Calculated properties

non-crystalline InGaZnO4, O atom (of a hydroxyl; neighbours Ga at 1.90 Å (which has 4 O), In at 2.17 Å (5 O); H at 0.981 Å; 0.98 Å from the defect) at interstitial H (charge +1; as a hydroxyl; nearest metals Ga at 2.5 Å, Ga at 2.6 Å, In at 2.6 Å, Ga at 2.9 Å and Zn at 3.1 Å), smeared by 1 eV, energy axis anchored to the peak position measured for ZnO by r²SCAN with half a core hole (remark: such values missed their lab check; a learned potential made the glass) → O K-edge absorption threshold (taken at a cross-section of 0.25 Mb) 534.08 eV, centre of gravity of the oxygen K-edge X-ray absorption spectrum over 528–548 eV 540.01 eV, O K-edge XAS peak position (only peak) 538.3 eV
amorphous In-Ga oxide (In:Ga = 1:1), O atom (of a hydroxyl; neighbours In at 2.18 Å (which has 6 O), In at 2.19 Å (6 O); H at 0.981 Å; 0.98 Å from the defect) at interstitial H (charge +1; as a hydroxyl; nearest metals In at 2.7 Å, In at 2.7 Å, In at 2.7 Å, Ga at 3.0 Å and In at 3.3 Å), 1 eV broadening, energy scale calibrated to ZnO's measured peak by r²SCAN with half a core hole (remark: such values missed their lab check; a learned potential made the glass) → O K-edge absorption threshold (taken at a cross-section of 0.25 Mb) 532.92 eV, centre of gravity of the oxygen K-edge X-ray absorption spectrum over 528–548 eV 539.96 eV, location of the 1st of 2 maxima in the O K-edge absorption cross-section 534.4 eV, O K-edge NEXAFS peak energy (2nd peak out of 2) 540.1 eV
a-In–Ga–Zn–O with cation ratio In:Ga:Zn = 5:1:6, O atom (neighbours Zn at 1.92 Å (which has 4 O), In at 2.15 Å (5 O), In at 2.25 Å (6 O), In at 2.33 Å (6 O)), defect-free, melt-quenched sample 4, broadened by 1 eV, energy scale aligned to the experimental peak of ZnO by r²SCAN with a full core hole (remark: such values missed their lab check; a learned potential made the glass) → O K-edge absorption threshold (taken at a cross-section of 0.25 Mb) 531.70 eV, centre of gravity of the oxygen K-edge X-ray absorption spectrum over 528–548 eV 538.24 eV, location of the 1st of 3 maxima in the O K-edge absorption cross-section 533.5 eV, O K-edge NEXAFS peak energy (2nd peak out of 3) 539.0 eV, O K-edge XAS peak energy E_peak (3rd of 3) 545.0 eV
a-In–Ga–Zn–O with cation ratio In:Ga:Zn = 2:1:1, O atom (neighbours Ga at 1.88 Å (which has 4 O), Zn at 1.94 Å (4 O), Zn at 2.03 Å (4 O), Ga at 2.23 Å (5 O)), defect-free, melt-quenched sample 1, broadened by 1 eV, energy scale aligned to the experimental peak of ZnO by r²SCAN with a full core hole (remark: such values missed their lab check; a learned potential made the glass) → O K-edge absorption threshold (taken at a cross-section of 0.25 Mb) 532.56 eV, centre of gravity of the oxygen K-edge X-ray absorption spectrum over 528–548 eV 538.28 eV, location of the 1st of 2 maxima in the O K-edge absorption cross-section 534.8 eV, O K-edge NEXAFS peak energy (2nd peak out of 2) 537.3 eV